First-principles data

Crystal, Space group, Theory, Average volume per atom [Å³/atom]
CuGaTe2, #156, r²SCAN+rVV10, 27.1
Rb3Ac2PuS6, C2/m, r²SCAN+rVV10, 31.1
Yb3Rh2H12, #164, DFT-r2SCAN, 9.7
NaWF6, #12, r²SCAN+U, 16.9
NiPt6Sb, Fmmm, DFT-r2SCAN, 15.4
K2In2SnO6, #12, DFT-r2SCAN, 15.5
VRuPt2, #123, DFT-r2SCAN, 14.2
antiperovskite Sr3SbN, -, r²SCAN+rVV10, 27.5
Ag3In4, #147, DFT-r2SCAN, 22.0
ScMgIr2Ga2, #164, DFT-r2SCAN, 15.8
TlPa(BO3)2, #15, DFT-r2SCAN, 14.9
Zr2CoAs, #11, DFT-r2SCAN, 17.7